Task: estimate the r²SCAN result for an Mo-site Ti substitution at the coincidence interface joining tetragonal MoSi$_2$(110) to Si-terminated 3C-SiC(111) (1 solute per 0.71 nm², 4:9 surface unit cell match, twist angle 0.1°, SiC strain -2% and -2.3%) (remark: not checked against measurements; an idealized interface, with no sites tried inside the SiC).
Answer: fracture-surface segregation energy of a substitutional solute relative to bulk MoSi$_2$, solute on the MoSi$_2$ side (negative if bound) -0.89 eV

Q: What does r²SCAN+rVV10 give for the etch step CHF3(g) → CF2 (near the surface, with no covalent bond to it) + F (on 1 Ti) + H (on 1 O), with the surface's Ti-O parted (CHF3 breaking its C-F bond) on anatase TiO$_2$(001) without adsorbates (surface area of 1.28 nm² per cell) (remark: not checked against measurements; the surface is metastable, as it has a lower form)?
A: The adsorption energy of the unreacted molecule (negative = exothermic) is -0.59 eV and the reaction energy from the separated reactants to the product is -0.10 eV.

Task: estimate the r²SCAN result for an O atom (bonded to 1 In and 2 Ga; 3.01 Å from the defect) at an O vacancy holding one H (charge +1; as H on metal; the missing O was bonded to 2 Ga and 1 Zn; nearest metals Ga at 1.6 Å, Zn at 2.6 Å, Ga at 2.7 Å, Ga at 2.9 Å and Ga at 3.1 Å) in a-InGaZnO (In:Ga:Zn = 1:2:1) (remark: such values missed their lab check; a learned potential made the glass).
Answer: oxygen-17 quadrupolar coupling C_Q 4.75 MHz and η (EFG) 0.78

Task: estimate the PBEsol on HSE06 geometries result for F$_\text{O}$-Ga$_\text{Al}$ in theta-Al$_2$O$_3$ (spin-1/2 complex with net charge 0 and nearly Cs symmetry, on the aluminum and oxygen sites with 4 O and 3 Al neighbors at mean distances of 1.77 and 1.83 Å respectively) (remark: this charge is never the stable one).
Answer: summed spin population Σρ(Al) 0.09 electrons, summed spin population Σρ(F) 0.11 electrons, summed spin population Σρ(Ga) 0.40 electrons and summed spin population Σρ(O) 0.40 electrons

Task: estimate the harmonic transition-state theory on optB88-vdW//rev-vdW-DF2 result for the reaction Ir(CH2CHCHCH2)(Cp)* → Ir(CH2CHCCH2)(Cp)* + H* on Ir(111) precovered with 5.6 CO per nm² (in-plane cell area 1.61 nm²) (remark: the same calculation in rev-vdW-DF2 missed its lab check on clean surfaces' barriers; the barrier may be too low, as DFT didn't follow the whole path; any barrier to entering the layer is left out; the saddle is mainly another motion than the bond's breaking; may be too fast, as any rise to the separated fragments isn't counted).
Answer: log10 γ (reaction probability per gas-phase collision with the surface, no blocking by the layer, 300 °C) 0.0

Q: What does CCSD(T)//ωB97X-D3(BJ) give for the gas-phase dissociation InCpCl2 → InCpCl + Cl (remark: not checked against measurements)?
A: The bond dissociation energy at 0 K is 3.65 eV.

Q: What does r²SCAN+rVV10 give for a cluster of 6 Pd atoms on pristine, unpassivated wurtzite ZnO(10$\bar{1}$0) (adsorption only, no surface reaction) (remark: this method missed its lab check)?
A: The heaped or upright minus flat-lying energy difference is -0.26 eV.

Q: What does r²SCAN with HSE06 band edges give for Ti on Nb's site in ferroelectric LiNbO3 (R3c) (in the growth that favours it most, with chemical potentials relative to the elements of -7.8 eV for Ti and -7.61 eV for Nb) (remark: not checked against measurements)?
A: The formation energy E$_f$ of the defect with charge +3 for a Fermi level at the top of the valence band is -1.82 eV and the formation energy E$_f$ of the defect with charge -1 for a Fermi level at the top of the valence band is 3.07 eV.